PET-MAD-S 1.6 (machine-learned potential) run on AsCs2PS6 (Imm2) finished: heat of formation = -0.8 eV atom⁻¹
r2SCAN meta-GGA run on actinium iron nitride (Ac2FeN3) (Immm), substitutional O on the N site (next to 2 Fe), 1 in 18 finished: a-axis lattice constant = 3.863 Å, unit-cell parameter b = 3.919 Å, lattice parameter c = 13.02 Å, average nearest-neighbor distance at the 2-coordinate dopant site = 2.104 Å, change in cell volume per atom = -0.006 %